Calculated properties

detailed balance with unit sticking on rev-vdW-DF2 predicts that CH3CH(CH3)OH adsorbed on W(110) (remark: this method missed its lab check on binding energies) has a log10 of the desorption rate constant in s⁻¹ at 200 °C of 6.1, a log10 of the desorption rate constant in s⁻¹ at 300 °C of 7.8 and a log10 of the desorption rate constant in s⁻¹ at 400 °C of 9.0.

r²SCAN with HSE06 band edges predicts that a Zr dopant on an Al site (Zr(Al)) in Al₇BN₈ in Cm (at the 4b lattice site of an ordered alloy, with 4 nitrogen neighbours averaging 1.90 Å from the site, grown to favour this defect most, with zirconium at a chemical potential of -1.84 eV and aluminum at -1.19 eV, taking the pure elements as zero) (remark: the host itself is unstable; the chemical potentials are unsure; not checked against measurements) has an E_form at the VBM (q = +1) of -1.11 eV, an E_form at the VBM (q = 0) of 2.63 eV, an E_form at the VBM (q = -1) of 6.91 eV, an E_form at the VBM (q = -2) of 12.08 eV, an E_form at the VBM (q = -3) of 17.26 eV and a formation energy for EF in the middle of the band gap of 1.43 eV.